DFT results

crystal, space group, theory, electron effective mass m* [mₑ]
Ga₃P₃Se₂S₁₀, "P1, triclinic", r²SCAN+rVV10, 0.91
Ba3PbS4, Pm-3m, r2SCAN, 0.26